Computed values

With RPBE//rev-vdW-DF2, we obtain for AlF adsorbed on Mo(110) (remark: the same calculation in rev-vdW-DF2 missed its lab check) an adsorption energy E_ads (negative = bound) of -2.29 eV and a ΔEf (vs. Al(s), HF(g), H2(g)) of -2.24 eV. Calculations on the clean Pt(111) surface with adsorbed CH3CO2H (adsorbed as the whole molecule, 0.94 per square nanometre) with vdW-DF2 (remark: the same calculation in r2SCAN+rVV10 missed its lab check) yield an adsorption energy (negative if bound) of -0.48 eV. Calculations on CH3CH(CH3)NCCH2 on Si-terminated CoSi2(111) with r2SCAN+rVV10//rev-vdW-DF2 (remark: the same calculation in rev-vdW-DF2 missed its lab check) yield an adsorption energy E_ads (negative = bound) of -2.84 eV and a formation energy E_f with respect to gaseous CH4, NH3 and H2 of 4.06 eV. With vdW-DF2, we obtain for SiMe3(OH) adsorbed on Ru(0001), with a quarter layer of O in hcp hollows (2×2) (adsorbed as the whole molecule, 0.99 per square nanometre) (remark: not checked against measurements) an adsorption energy (negative if bound) of -0.95 eV.